Simulation summary

SrPtAl2 (space group R-3m), neutral Pt-on-Al antisite, 32-atom cell; r2SCAN; mean outward NN displacement Δr around the defect: 0.026 Å; maximum atomic displacement in the host lattice: 0.432 Å
HfTi4C2N3 (space group I4mm), (110) surface, 4.3 Å film; SevenNet-l3i5 (machine-learned potential); E_surf: 1.41 J m⁻²
AgCuAl3 (space group I4mm), neutral Ag vacancy, 45-atom cell; r2SCAN; mean outward NN displacement Δr around the defect: -0.053 Å; maximum atomic displacement in the host lattice: 0.110 Å
Ta-Ir compound TaIr5 (space group Cmmm), (100) facet, t_film = 3.9 Å; HSE12s; DOS near EF (about ±0.2 eV): 0.951 states/eV per atom
calcium zinc silicide Ca3Zn2Si4 (space group C2/m), (001) facet, t_film = 16.2 Å; LDA (remark: doubtful: it includes the strain energy of another functional's geometry); E_surf: 1.27 J m⁻²
lithium calcium chloride LiCaCl3 (space group R3c); HSE06; computed largest energy gap near the Fermi level: 7.205 eV; computed gap between the highest occupied and lowest unoccupied levels: 7.205 eV
BaRhIn2, (001) film, about 8 Å thick, with Ga for the outermost In; HSE06; E_vac − EF: 3.56 eV
silver gold tin antimonide AgAu3Sn4Sb4 (space group P-43m); optB88-vdW; V/N: 27.4 Å^3/atom
HoSI (space group Pmmn), 2D form, thickness 1 layer; LDA (VWN); largest local spin magnetic moment μ_spin: 3.727 μB
(100)-oriented BiSb3Te6 surface (space group Imm2), t_film = 6.5 Å; r2SCAN; E_vac − EF: 4.63 eV
Mg2Hg4S2Te3Se (space group P1); HSE06; computed bandgap: 0.86 eV
SrV3O8 (space group C2/m), (110) surface, 9.3 Å film; r2SCAN; magnetic moment per atom: 0.08 Bohr magnetons per atom
strontium aluminum oxide SrAl4O7 (space group C2/c), point defect Hg(Al) (site 1 of 2), 1 out of 16; PBEsol; total magnetization of the cell: 1 μB; largest local spin magnetic moment μ_spin: 0.176 μB
Pb2Sn2S3Se (space group Pm); HLE17; computed largest energy gap near the Fermi level: 0.577 eV; computed gap between the highest occupied and lowest unoccupied levels: 0.577 eV
Sr-Sc-Pd-Al compound SrScPd2Al (space group I-4m2); PBEsol; formation energy: -0.70 eV per atom
cesium potassium chloride Cs3KCl4 (space group Cmmm); r2SCAN; a: 9.707 Å; b-axis lattice constant: 13.68 Å; c-axis lattice parameter: 4.828 Å
Zr3Ir2AuAl3 (space group P-62m), (10-10) surface, 12.6 Å film; PBEsol; computed bandgap: 0.00 eV
Mo-Ir-Co compound MoIr2Co (space group Cmcm), point defect Ni(Co), 1 out of 8; r2SCAN; DOS near EF (about ±0.4 eV): 0.829 states/eV per atom
silver titanium fluoride Ag3TiF7 (space group R3m), point defect Bi(Ti), 1 out of 4; PBEsol; total magnetization of the cell: 1 μB; largest local spin magnetic moment μ_spin: 0.122 μB
magnesium ruthenium arsenide MgRuAs (space group Pnma), point defect N(i)^0, 24-atom supercell, elemental reference states; r2SCAN+D3(BJ)-ATM; E_form: 1.16 eV
yttrium aluminum nitride Y6Al2N (space group Fm-3m), (111) facet, t_film = 5.5 Å; r2SCAN; E_vac − EF: 3.71 eV
Ni-Sn compound NiSn (space group P6/mmm), (10-11) facet, t_film = 11.4 Å; HSE06 (remark: doubtful: it includes the strain energy of another functional's geometry); E_surf: 1.24 J m⁻²
copper chromium sulfide Cu2CrS4 (space group P-42m), 2D form, 3L; mTASK; CBM depth below vacuum: 5.02 eV
CoVO4 (space group Cmcm), (100) surface, 8.1 Å film; r2SCAN (remark: doubtful); E_surf: 2.35 J m⁻²